DFT results

## orthorhombic Nb5Cu (Cmmm)
MACE-MPA-0 (machine-learned potential) results
B0: 167 GPa

## orthorhombic RaMg2TeS2 (Immm)
PET-MAD-S 1.6 (machine-learned potential) results
B0: 46 GPa